First-principles data

| formula | symmetry | system | method | remark | specific surface energy [J/m^2] |
|---|---|---|---|---|---|
| Cu$_{2}$PdPt(110) surface | Fm$\bar{3}$m | 4.2 Å slab | r²SCAN | - | 1.70 |
| TeSe5 | C2 | (100) surface, 10.5 Å film | PBEsol | - | 0.36 |
| VMoN2 | P-6m2 | (11-20) surface, 8.4 Å film | HSE06 | doubtful: it includes the strain energy of another functional's geometry | 2.73 |
| ScRuPtSn | I-4m2 | (100) surface, 8.6 Å film | r2SCAN+SOC | - | 1.67 |